## Al5Co4Ti (space group P4/mmm), Co_Ti^0, supercell of 40 atoms
DFT-PBEsol results
mean radial shift ⟨Δr⟩ of the defect's first neighbours (negative if inward): -0.040 angstrom
maximum host-atom displacement Δr_max: 0.063 angstrom

## Y2CuGa (space group P4/mmm), (110) surface, 9.7 Å film
r2SCAN+SOC results
work function φ: 3.48 eV

## Zn5HgTe6 (space group R3), V_Zn^0 (site 1 of 3), 24 atoms per supercell, pure elements as reference
DFT-PBEsol results
defect formation enthalpy ΔH_f: 2.17 eV

## CuAgCs2O4(010) surface (space group Amm2), d_slab = 5.2 Å
PBEsol+DMFT results
largest screened d-shell local moment in the paramagnetic phase: 0.000 μ_B
maximum equal-time d-shell moment: 0.827 μ_B

## V6WMn (space group P4/mmm)
DFT-PBEsol results
atomic volume: 12.9 Å³ per atom

## Pt2Sn2S5Se3 (space group Pm), V_S^0 (site 5 of 5), 24 atoms per supercell, pure elements as reference
rVV10 results
defect formation enthalpy ΔH_f: 1.98 eV

## CrMo4Nb (space group P4/mmm)
TM results
density of states N(E) averaged over approximately E_F ± 0.2 eV: 0.647 states/eV per atom

## Au6SrBa2 (space group P-31m)
DFT (LDA) results
remark: doubtful: the average over energy may be far from the value at the Fermi level itself, and can even change the other way
density of states N(E) averaged over approximately E_F ± 0.4 eV: 0.338 states/eV per atom

## W3Nb2TaC3 (space group P3m1), V_W^0 (site 1 of 3), supercell of 36 atoms
r2SCAN+SOC results
density of states N(E) averaged over approximately E_F ± 0.4 eV: 0.370 states/eV per atom

## Al6PAs4Sb (space group Pm), Se_Sb, sublattice concentration 1/4
DFT-r2SCAN results
remark: doubtful
ΔE_sub: -0.59 eV

## AlAgAu2(110) surface (space group P4/mmm), d_slab = 8.7 Å
DFT-HSE06 results
computed E_g: 0.00 eV

## UNi4Al (space group F-43m)
mBEEF results
density of states N(E) averaged over approximately E_F ± 0.4 eV: 1.732 states/eV per atom

## Ga2Ag2Ca (space group I4/mmm)
DFT-r2SCAN results
density of states N(E) averaged over approximately E_F ± 0.4 eV: 0.466 states/eV per atom

## NbTa2P, slab cut parallel to the (010) plane, ≈14-Å-thick layer with the outermost Nb substituted by Zr, indices in the ordered crystal's lattice basis
DFT-HSE06 results
work function φ: 3.83 eV

## Sr2Au3 (space group Cmcm)
DFT-r2SCAN results
heat of formation: -0.81 eV atom⁻¹

## Al5NiSc3 (space group P-62m)
DFT-HSE06 results
density of states N(E) averaged over approximately E_F ± 0.2 eV: 0.256 states/eV per atom

## zircon-type scandium orthovanadate, Re_V, sublattice concentration 1/8
PBEsol+U results
cell spin magnetic moment: 1.998 μ_B
largest atomic spin magnetic moment: 1.242 μ_B

## Ti4GeN3 (space group P6_3/mmc), C_N (site 1 of 2), C doping level: 5.56%
DFT-PBEsol results
density of states N(E) averaged over approximately E_F ± 0.4 eV: 0.429 states/eV per atom

## tetragonal strontium titanium trioxide (space group I4/mcm), Cd_Ti, sublattice concentration 1/8
BEEF-vdW results
remark: doubtful
cell spin magnetic moment: 0.432 μ_B
largest atomic spin magnetic moment: 0.030 μ_B

## SnSb3 (space group R-3m), Al_Sb, sublattice concentration 1/24
MACE-MPA-0 (machine-learned potential) results
ΔE_sub: 0.49 eV

## InAu3Pd(010) surface (space group Cmcm), d_slab = 10.7 Å
DFT-r2SCAN results
work function φ: 4.87 eV

## Pd2Y3 (space group R-3)
DFT-HSE06 results
density of states N(E) averaged over approximately E_F ± 0.4 eV: 0.808 states/eV per atom

## Ga3Al3Co5 (space group Imm2)
MACE-MPA-0 (machine-learned potential) results
polycrystalline transverse sound velocity: 3.527 km/s
Θ_D (elastic): 503.1 K

## NbTaV2O8 (space group Immm)
DFT-HSE06 results
net magnetic moment μ: 0.33 μB per atom